Calculated properties

[HSE] HgCd3Se4 [R3m], on the lattice of HgCd3S4: theoretical minimum direct band gap = 1.160 eV
[MACE-MPA-0 (machine-learned potential)] CaFeRhP2 [I-4m2]: C44 = 54.18 GPa, Poisson's ratio (Hill) = 0.185, longitudinal sound speed in the polycrystalline material = 5.065 km s⁻¹, transverse acoustic velocity vT in polycrystalline form = 3.150 km s⁻¹, Debye temperature (elastic) = 417.8 K
[r²SCAN+SOC] ordered Ba3ZnGa0.5In1.5 [Immm]: theoretical energy gap = 0.00 eV
[HSE] Al4In2PSb5 [Cm], (001)-plane biaxial strain: -2.4%: volume = 28.5 Å3/atom
[TM] AlAg8 [C2/m] (remark: doubtful): DOS near EF (about ±0.2 eV) = 0.247 states/eV per atom
[HSEsol] PbB2HfO6 [R-3]: theoretical energy gap = 5.47 eV
[r²SCAN] Al7As3Sb4 [R3], on the lattice of Ga7As3Sb4: hole effective mass (harmonic mean over directions) = 0.241 m_0
[HSE] ordered Al2Si0.5Ge0.5S5 [P1] (remark: doubtful): hole effective mass (harmonic mean over directions) = 1.079 m_0
[r²SCAN] RuNi3Cu4 [Cmm2]: volume = 11.5 Å3/atom
[GGA-PBEsol] Ca6SnSiO2 [P4/mmm], +1.2% biaxial strain in the (110) plane: E_strained − E_unstrained = 2.295 meV per atom, average in-plane normal stress (+ tensile, − compressive) = 1.583 GPa
[HSE] Co5Zr [F-43m], -2.4% strain applied along the [111] axis: DOS near EF (about ±0.2 eV) = 0.402 states/eV per atom, spin polarisation near the Fermi level = -11.28 %, maximum site-projected spin moment = 1.884 μ_B
[r²SCAN] BiSnPd2Au [P3m1]: reflectivity R(λ = 589 nm) = 68.94 %, n at 589 nm = 2.392, extinction coefficient at 589 nm = 4.394, n at 193 nm = 0.880, extinction coefficient at 193 nm = 1.556